Calculated properties

Crystal  System  Method  Remark  Result
a-Ta2O5 slab with 4.7 surface OH per nm²  reaction O-[C5H13O2Si]* + HfCl4 → O-HfCl3* + [C5H13O2Si]Cl at a full inhibitor layer of trimethoxy(propyl)silane (bound by Si(nPr)(OMe)3 + H* → SiC5H13O2* + CH4O; 1.6 per nm²), less one molecule per cell,, 1.27 nm² cell  r2SCAN+rVV10  one patch of a glass that a learned potential made; the slab has a lower form  Si–Cl distance of the forming or breaking bond in the activated complex 2.38 Å; Hf–O distance of the forming or breaking bond in the activated complex 2.17 Å; Si–O distance of the forming or breaking bond in the activated complex 1.82 Å; Hf–Cl distance of the forming or breaking bond in the activated complex 3.03 Å
GaF3(01-12), fivefold site  reaction Ga* + 3 F* + 3 CH4(g) → Ga vacancy + Ga(CH3)3(g) + 3 HF(g) at a top Ga atom (originally bonded to 5 F), 2.01 nm² cell  RPBE//r2SCAN+rVV10  r2SCAN+rVV10 missed its lab check on which materials etch  overall ΔE per removed atom 5.15 eV
W substituting for Si at the coincidence interface of tetragonal WSi2(110) with Si-terminated 3C-SiC(111)  one antisite atom per 0.71 nm², matched at 4:9 surface cells, rotated by 0.2°, SiC strained by -1.7% and -2.5%  DFT-r2SCAN  not checked against measurements; an idealized interface, with no sites tried inside the SiC  impurity segregation energy at the most favourable site with respect to a substitutional lattice site in bulk WSi2 (negative = exothermic) -3.51 eV
clean Ru(0001) surface  tetrakis(tert-butoxo)hafnium adsorbed on a full inhibitor layer of pyridine (bound by pyridine → pyridine*; 2.5 per nm²), less one molecule per cell,, 1.57 nm² cell  transition-state theory on optB88-vdW//r2SCAN+rVV10  not checked against measurements; with estimated vibrations  Ea(molecular desorption, 250 °C) in the Arrhenius rate law 1.32 eV; log10(k_des/s⁻¹) for molecular desorption at 150 °C 6.4; log10(k_des/s⁻¹) for molecular desorption at 250 °C 9.4; log10(k_des/s⁻¹) for molecular desorption at 350 °C 11.5